Within rev-vdW-DF2, the reaction HN(CH3)2* → N(CH3)2* + H* on Si-terminated tetragonal MoSi2(112) precovered with 14.5 Si per nm² (1.24 nm² cell) (remark: this method missed its lab check on clean surfaces' barriers; the surface itself rearranges; the layer rearranges into a higher form than its reference, and a lower one may exist; the layer is metastable) is found to have an ETS − EIS, with the adsorbed reactant as initial state of 0.78 eV.
the gas-phase reaction Ru(C2H5)Cp(CO)2 + Si(NH2)4 → Ru(NH2)Cp(CO)2 + Si(NH2)3(CH2CH3) (second reactant: a molecular model of an amino group; surface modeled: silicon nitride) was studied in r2SCAN-D4//ωB97X-D3(BJ) (remark: not checked against measurements; another of the model's groups binds in the highest saddle, which may lie too low; part of the path wasn't followed, so the barrier may be higher), where its enthalpy barrier at 298 K with respect to the free reactants on the singlet potential energy surface equals 204.8 kJ/mol.
Within DD-r2SCAN, Hf on In's site next to a vacancy of O in InGaZnO4 in P2/m (with its cations ordered, on the In site with 6 O neighbours at a mean 2.19 Å and the O site with 1 Ga + 3 In neighbours at a mean 2.15 Å, net spin 1 μB at charge +2 and 0 μB at charge +1, in a metastable form at charge +1) (remark: one charge is never the lowest (negative U); the pair isn't bound at some charges) is found to have a (2+/+) CTL above the VBM of 3.22 eV and a (2+/+) CTL below the CBM of 0.86 eV.
the reaction cyclo[CCHCHCHCH]* → cyclo[CCCHCHCH]* + H* on Al/Sc-terminated Al3Sc(111) precovered with 13.8 Al per nm² (1.16 nm² cell) was studied in harmonic transition-state theory on r2SCAN+rVV10//rev-vdW-DF2 (remark: the same calculation in rev-vdW-DF2 missed its lab check on clean surfaces' barriers; the surface itself rearranges; an adsorbed state may be short-lived), where its log10 of the site-normalized backward rate constant in s⁻¹ at unit coverages, 300 °C equals 6.3.